(2×1)-reconstructed Si(100) carrying one Cl on every dimer atom, etch step (*Ge)2(*SiCl)SiCl + Cl(g) → (*Ge)(*SiCl)SiCl2 + *Ge• (Cl• breaking the Si-Ge back bond, from the Si side; Ge in place of two of the site's Si neighbours), 1.18 nm² supercell by r²SCAN+rVV10 (remark: this method missed its lab check on barriers; semilocal DFT tends to lower or remove radicals' barriers; the saddle covers only part of the step; the saddle may be that of another motion; without the halogen atom's spin-orbit coupling) => transition state energy with respect to the separated reactants -0.27 eV